Computed values

Crystal  Symmetry  Case  Theory  Result
titanium telluride (TiTe2)  P6_3mc, no. 186  using the ZrTe2 cell parameters  r2SCAN+D3(BJ)  mean nearest-neighbour (NN) spacing 2.816 Å; mean distance d_avg of the 6 nearest atoms from the Ti site 2.817 Å
strontium bismuth selenide (Sr3Bi2Se6)  R-3m, no. 166  +2.4% [1-100] uniaxial strain  MACE-MPA-0+D3(BJ) (machine-learned potential)  strain energy per atom 3.014 meV atom⁻¹; axial stress under uniaxial loading (tensile positive) 1.395 GPa